| crystal | case | functional | Np↑ − Np↓ in the atom's PAW sphere [electrons] |
|---|---|---|---|
| hexagonal GaN | substitutional lithium on the gallium site adjacent to beryllium in an interstitial position (Li_Ga–Be_i), charge +1, spin 1/2, about Cs symmetry, nucleus: N with 1 Li at 1.93 Å and 3 Ga at 1.95 to 2.03 Å, with the most spin | DFT-HSE06 | 0.507 |